r²SCAN run on Mg3Au2Ge (P4/mmm) finished: energy of formation = -0.4 eV/atom
r²SCAN run on NdMnGe (P4/nmm) finished: energy of formation = -0.7 eV/atom
r2SCAN+U run on Li4MnV3(PO4)4 (Pm) finished: energy of formation = -2.5 eV/atom
r²SCAN run on Sr2AgIn (P21/m) finished: energy of formation = -0.4 eV/atom
r2SCAN+rVV10 run on RbNbBr6 (F-43m) finished: energy of formation = -1.3 eV/atom
r2SCAN+rVV10 run on Cs4ThSe4 (C2/m) finished: energy of formation = -1.6 eV/atom
r2SCAN+U run on mullite-type Bi2Fe2Al2O9 finished: energy of formation = -2.2 eV/atom
r²SCAN run on MgIn2Ga9 (P4/mmm) finished: energy of formation = 0.1 eV/atom
r2SCAN+U+rVV10 run on ZrVO2Cl2 (Pmm2) finished: energy of formation = -2.5 eV/atom
r2SCAN+U run on Co6OF11 (Cm) finished: energy of formation = -2.2 eV/atom
r²SCAN run on CuSeF (P2/m) finished: energy of formation = -0.9 eV/atom
r2SCAN+U run on lithium chromate(V) (P212121) finished: energy of formation = -2.2 eV/atom
r²SCAN run on LaAu7Ga5 (Imm2) finished: energy of formation = -0.3 eV/atom
r²SCAN run on Ti4CrIn3 (P4/mmm) finished: energy of formation = -0.2 eV/atom
r²SCAN run on RaSrCaMoO6 (F-43m) finished: energy of formation = -2.9 eV/atom
r2SCAN+rVV10 run on Na2SrPaS4 (I-4m2) finished: energy of formation = -1.9 eV/atom